Formula, Symmetry, System, Method, Remark, Result
4H-silicon carbide, No. 186, "gold-on-carbon substitution, 4H, hexagonal carbon site, +1 charge state, defect density 1e20 cm⁻³, electron-phonon scattering neglected", PBEsol (partly with r²SCAN force constants) + T-matrix and Boltzmann transport, "the same calculation in r2SCAN missed its lab check on dopants that give free carriers; from a small supercell, whose images affect the defect strongly", average defect scattering rate of 2 THz phonons from mass contrast alone 6.3 ns⁻¹; average defect scattering rate of 3 THz phonons from mass contrast alone 100 ns⁻¹; average defect scattering rate of 4 THz phonons from mass contrast alone 820 ns⁻¹; average defect scattering rate of 6 THz phonons from mass contrast alone 100 ns⁻¹; average defect scattering rate of 8 THz phonons from mass contrast alone 60 ns⁻¹; average defect scattering rate of 12 THz phonons from mass contrast alone 89 ns⁻¹
β-gallium oxide, No. 12, "niobium-on-gallium substitution, octahedral Ga position, defect charge +2, N_defect = 1 x 10^20 cm^-3, carrier scattering of phonons omitted", HSE06 (partly with r²SCAN force constants) + T-matrix and Boltzmann transport, the same calculation in r2SCAN missed its lab check on dopants that give free carriers; the longest shear waves are probably too slow, average defect scattering rate of 1 THz phonons from mass contrast alone 0.0091 ns⁻¹
wurtzite aluminum nitride, -, "carbon-on-nitrogen substitution, neutral charge state, 1 unpaired electron, defect concentration 1 × 10²⁰ cm⁻³", r²SCAN + T-matrix and Boltzmann transport, this method missed its lab check; leaves out scattering by the defect's spin or reorientation, average defect scattering rate of 2 THz phonons from mass contrast alone 0.00060 ns⁻¹; average defect scattering rate of 3 THz phonons from mass contrast alone 0.0030 ns⁻¹; average defect scattering rate of 4 THz phonons from mass contrast alone 0.0094 ns⁻¹; average defect scattering rate of 6 THz phonons from mass contrast alone 0.051 ns⁻¹; average defect scattering rate of 8 THz phonons from mass contrast alone 0.25 ns⁻¹; average defect scattering rate of 12 THz phonons from mass contrast alone 0.16 ns⁻¹